Simulation summary

InGaZnO₄ in a low-density amorphous state at 5.53 g/cm³, O atom (neighbours Ga at 1.82 Å (which has 4 O), Zn at 2.04 Å (5 O), In at 2.20 Å (5 O), Zn at 2.23 Å (3 O); 2.74 Å from the defect) at interstitial H (charge -1; as H on metal; nearest metals Zn at 1.6 Å, Zn at 2.0 Å, Zn at 2.6 Å, Ga at 3.1 Å and Ga at 3.2 Å); r²SCAN (remark: such values missed their lab check; a learned potential made the glass; usually not the lowest form at this charge); quadrupole coupling C_Q of ¹⁷O -4.27 MHz; field-gradient asymmetry η 0.77